Simulation summary

- Mn4F13 in P1, no. 1: r2SCAN+rVV10 (remark: the magnetic order is undecided) net magnetization 0.06 μ_B/atom
- V3Rh5 in Amm2: DFT (r2SCAN) density ρ 10.24 g cm⁻³, cohesion energy 5.56 eV atom⁻¹
- Fe4Co5Ge3 in Pmmm: DFT (r2SCAN) maximum local magnetic moment 3.07 Bohr magnetons, magnetization 1.45 T, absolute DOS spin polarization at EF 45 %, lowest energy among non-FM spin configurations, referenced to FM 99 meV per magnetic atom
- Tl2Ag2ZrS4 in C222, no. 21: r2SCAN+rVV10 net magnetization 0.00 μ_B/atom
- MgAlPSe in Pmn21: r2SCANh atomic volume 23.1 Å³/atom
- CsAu3Te2 in P-3m1, no. 164: DFT (r2SCAN) calculated minimum direct band gap 2.61 eV
- sodium tetrafluoroaurate(III) (NaAuF4) in I4/mcm, no. 140: G0W0 with spin-orbit coupling calculated band-gap energy 6.28 eV
- Li4AlNbO6 in C2, no. 5: DFT (r2SCAN) calculated band-gap energy 4.25 eV
- zinc-blende beryllium monosulfide in F-43m, no. 216: DFT (r2SCAN) net magnetization 0.00 μ_B/atom
- LiCo2MnO4 in P-1, no. 2: r2SCAN+U calculated minimum direct band gap 1.32 eV
- FeNiGe in F-43m, no. 216: DFT (r2SCAN) density ρ 7.31 g cm⁻³, ΔE vs. competing phases 101 meV atom⁻¹, cohesion energy 4.48 eV atom⁻¹, DOS(EF) 0.35 per eV per atom
- InAlBr4 in I4_1/a, no. 88: hybrid DFT (HSE06) calculated minimum direct band gap 4.20 eV
- SrIr2SiAs in P4/nmm, no. 129: DFT (r2SCAN) atomic volume 18.5 Å³/atom
- CrNbVO6 in Pc, no. 7: hybrid DFT (HSE06) atomic volume 10.5 Å³/atom
- IrTeCl in P2_1/m, no. 11: r2SCAN+D4 calculated band-gap energy 0.70 eV
- YCo4P2 in P4_2/mnm, no. 136: DFT (r2SCAN) calculated band-gap energy 0.00 eV